DFT (LDA) gives a (010) slab of monoclinic NaOH (film thickness 8.4 Å) an ionization potential (IP) of 4.47 eV.
DFT-PBEsol predicts that a (112̄0) slab of BiNbLi₂O₆ (R3̄) (film thickness 5.2 Å) has an ionization potential (IP) of 6.77 eV.
DFT (LDA) predicts that an ultrathin sheet of BP (Fmm2) (3 ML) has an ionization potential (IP) of 5.33 eV.
DFT-r2SCAN predicts that an ultrathin sheet of MoWO₆ (Pmn2₁) (2 ML) has an ionization potential (IP) of 8.53 eV.
DFT-PBEsol gives an ultrathin sheet of Sn₃S₂Se₄ (Cm) (1 layer thick) (remark: doubtful) an ionization potential (IP) of 5.98 eV.
DFT-PBEsol predicts that the (11-20) surface of YScAl2N4 (R-3m) (7.8 Å film) has an ionization potential (IP) of 3.40 eV.
RPBE gives the (010) surface of GeSiN2O (Cm) (4.5 Å film) an ionization potential (IP) of 6.06 eV.
DFT-PBE gives a (100) slab of SiGe (Pmma) (d_slab = 9.9 Å, hydrogen termination) an ionization potential (IP) of 4.56 eV.
HSE06@PBE gives a (112̄0) slab of BiTlSeTe (R3m) (film thickness 6.6 Å) an ionization potential (IP) of 4.64 eV.
DFT-r2SCAN predicts that a (112̄0) slab of Mg₃HgS₂Se₂ (P3m1) (film thickness 6.2 Å) has an ionization potential (IP) of 6.12 eV.
HSE06@PBE gives a (001) slab of Hf₂S₃O (P2₁) (film thickness 19.7 Å) an ionization potential (IP) of 5.74 eV.
DFT (LDA) predicts that an ultrathin sheet of PbSe (Cmcm) (1 layer thick) has an ionization potential (IP) of 4.58 eV.